DFT results

| Crystal | Symmetry | System | Functional | Remark | Calculated minimum direct band gap [eV] |
|---|---|---|---|---|---|
| H1 Na1 O4 Se1 | P2₁/c, monoclinic | +2.4% uniaxial strain along [001] | PBE | - | 3.580 |
| ordered Cd₀.₂₅Zn₀.₇₅S₀.₇₅Se₀.₂₅ | R3m, rhombohedral | +3% biaxial strain in the (0001) plane, other dimensions held | PBE+D3 | - | 1.248 |
| indium aluminum gallium nitride (In₃AlGa₂N₆) | P31m, trigonal | -3% uniaxial strain along [0001] | PBEsol | - | 0.734 |
| ordered ScGa₀.₅Al₀.₅O₃ | R3, rhombohedral | - | HSE03 | - | 5.887 |
| CdZnS2 | P3m1 | - | GW (G0W0@LDA) | - | 2.507 |
| ordered Ba₀.₅Sr₀.₅HfO₃ | Imm2, orthorhombic | on the lattice of BaSrTi2O6 | BLYP | - | 4.051 |
| ordered Zr₀.₅Hf₀.₅Se₂ | Pmmn, orthorhombic | - | HSE06@PBE | doubtful: the step to a band edge, which was taken from another method's bands, may not hold here | 1.060 |
| ordered Sc₀.₅In₀.₅N | R3m, rhombohedral | - | PBEsol | - | 1.207 |
| Li2 O6 P1 Ta1 | R3, rhombohedral | - | revPBE | - | 3.931 |
| aluminum gallium nitride (Al₅GaN₆) | P4/mmm, tetragonal | - | HSE06@PBE | - | 4.610 |
| ordered In₀.₅Ga₀.₂₅Al₀.₂₅N | Cm, monoclinic | -1% uniaxial strain along [100] | HSE06@PBE | - | 1.783 |
| ordered InTe₀.₂₅Se₀.₂₅S₀.₅ | P3m1, trigonal | - | r2SCAN+D4 | - | 0.664 |